compound & case & functional & remark & Ea,des of the gaseous product at 250 °C (Arrhenius) [eV] & base-10 logarithm of the product desorption rate constant in s⁻¹ at 250 °C \\
\hline
amorphous HfO2 slab terminated by 6.7 F per nm² & reaction F* + aniline → NHPh* + HF, 1.19 nm² surface unit cell, gas-phase pressure of 10 Pa & transition-state theory on optB88-vdW//r2SCAN+rVV10 & not checked against measurements; one patch of a glass that a learned potential made; the slab has a lower form & 1.09 & 5.5 \\
OH-terminated amorphous SiO2 (4.1 OH nm⁻²) & reaction [C2H2N3]* + Ru(EtCp)2 → EtCp* + [C2H2N3]Ru(EtCp) (Ru(EtCp)2 = bis(ethylcyclopentadienyl)ruthenium) at a full inhibitor layer of 1,2,4-triazole (bound by triazole + OH* → C2H2N3* + H2O; 3.4 per nm²), 1.45 nm² surface unit cell, gas-phase pressure of 10 Pa & transition-state theory on optB88-vdW//r2SCAN+rVV10 & not checked against measurements; one patch of a glass that a learned potential made; the by-product is still bonded; the slab has a lower form; with estimated vibrations & 1.21 & 7.5 \\
amorphous Si3N4 with 4.3 NH2 and 4.3 NH per nm² & reaction N-H* + TiBr4 → N-TiBr3* + HBr, 1.16 nm² cell, gas at 10 Pa & transition-state theory on ωB97M-V//r2SCAN+rVV10 & not checked against measurements; its edge-sharing tetrahedra may be unusually reactive; one patch of a glass that a learned potential made; the adsorbed by-product has given its proton to another atom; the slab has a lower form & 0.44 & 12.0 \\